DFT results

Crystal	Space group	Case	Method	Adsorption energy of whole H2 in r2SCAN [eV]
monoclinic potassium tetrachromate (K2Cr4O13)	Pc	(010) facet	r2SCAN	-0.06